{"compound": "Ga2AlP3", "space_group": "I-4m2", "system": "(100) surface, 7.7 Å film", "method": "DFT (PBE)", "remark": "doubtful: it includes the strain energy of another functional's geometry", "surface energy per unit area [J/m^2]": 0.8}
{"compound": "IrBi2", "space_group": "P21/c", "system": "(010) surface, 3.4 Å film", "method": "r2SCAN+SOC", "remark": "doubtful: it includes the strain energy of another functional's geometry", "surface energy per unit area [J/m^2]": 0.7}
{"compound": "Al1 N1 Ti2 (11-20)", "space_group": "P6_3/mmc, No. 194", "system": "7.4 Å thick film", "method": "DFT (PBE)", "remark": "doubtful: it includes the strain energy of another functional's geometry", "surface energy per unit area [J/m^2]": 2.4}
{"compound": "Co1 Ge2 Ni1 (010)", "space_group": "Pmc2_1, No. 26", "system": "5.9 Å thick film", "method": "PET-OMAD-S (machine-learned potential)", "surface energy per unit area [J/m^2]": 2.1}
{"compound": "wurtzite aluminium phosphide (11-20)", "system": "7.7 Å thick film", "method": "DFT (PBEsol)", "surface energy per unit area [J/m^2]": 0.9}
{"compound": "sodium iron trifluoride (110)", "space_group": "Cmcm, No. 63", "system": "12.1 Å thick film", "method": "DFT (PBE)", "surface energy per unit area [J/m^2]": 0.4}
{"compound": "strontium chloride (010)", "space_group": "Pnnm, No. 58", "system": "10.0 Å thick film", "method": "PET-OMAD-S (machine-learned potential)", "surface energy per unit area [J/m^2]": 0.3}
{"compound": "Pb1 S1 Sn1 Te1 (11-20)", "space_group": "R3m, No. 160", "system": "8.8 Å thick film", "method": "PW91", "remark": "doubtful: it includes the strain energy of another functional's geometry", "surface energy per unit area [J/m^2]": 0.2}
{"compound": "beta-lanthanum (110)", "system": "10.9 Å thick film", "method": "DFT (PBEsol)", "surface energy per unit area [J/m^2]": 0.9}
{"compound": "Al1 Ga1 Ta2 (110)", "space_group": "Pmmm, No. 47", "system": "11.6 Å thick film", "method": "DFT (PBE)", "remark": "doubtful: it includes the strain energy of another functional's geometry", "surface energy per unit area [J/m^2]": 1.6}
{"compound": "Y2SSe2", "space_group": "P-6m2", "system": "(11-20) surface, 4.4 Å film", "method": "MACE-MPA-0 (machine-learned potential)", "surface energy per unit area [J/m^2]": 0.5}
{"compound": "marcasite-type nickel diarsenide (100)", "system": "9.5 Å thick film", "method": "DFT (PBEsol)", "surface energy per unit area [J/m^2]": 1.4}